First-principles data

Y2Pt4Al3Ge (P-4m2), neutral Ge interstitial, 30-atom cell by MS1 → near-Fermi-level density of states (DOS, window half-width ≈ 0.4 eV) 0.450 states/eV per atom
W2Mo4C5Si (P3m1, trigonal), Sn_{Si}, 1 in every 4 substituted by DFT-r2SCAN → near-Fermi-level density of states (DOS, window half-width ≈ 0.4 eV) 0.380 states/eV per atom